DFT results

Q: What does HSE give for Ta5V (P4/mmm)?
A: The volume is 17.4 Å³/atom.

Task: estimate the r²SCAN result for CaF₄Tl₂ (I4/mmm).
Answer: mean electron effective mass 0.53 m_e

Task: estimate the r²SCAN result for Cs₂S₈Zn₃Zr₂ (P-1).
Answer: calculated band gap 2.31 eV

Task: estimate the HSE result for Na3As-type AsK₃.
Answer: calculated band gap 0.68 eV

Q: What does optB88-vdW give for Cu₂Mg₃Rh (P4/mmm)?
A: The formation energy is -0.28 eV/atom.

Q: What does SG4 give for Ga₂ZnZr (P4/mmm) (at 1.5 GPa)?
A: The lowest optical phonon at the zone centre (negative if imaginary) is 129.5 cm⁻¹.

Q: What does HSE06+D3(BJ) give for InAlO3 (Cmc21) (remark: without LO-TO splitting)?
A: The highest zone-center phonon frequency is 816 cm-1.

Task: estimate the optPBE-vdW result for Br₄CsI₂KTe (I-4m2).
Answer: formation energy -1.27 eV/atom

Q: What does r²SCAN give for Li₂O₄RbV (I-42m)?
A: The volume is 13.4 Å³/atom.

Q: What does r²SCAN give for AsBrSr₂ (R-3m) (+3.6% biaxial strain in the (0001) plane, other dimensions held)?
A: The energy relative to the unstrained cell is 20.47 meV/atom and the mean in-plane stress, positive in tension is 2.551 GPa.

Task: estimate the r²SCAN result for HgPb₃Se₃Te (R3m) (at 4 GPa).
Answer: density 9.399 g/cm³, mean distance to the nearest neighbour 2.822 Å, shortest distance from Pb to its first shell of neighbours 2.992 Å, longest distance from Pb to its first shell of neighbours 3.372 Å and change in volume -19.01 %

Task: estimate the GGA-PBEsol result for B1 SSc (-2.25% uniaxial strain along [001], other dimensions held) (remark: without LO-TO splitting).
Answer: highest zone-center phonon frequency 375 cm-1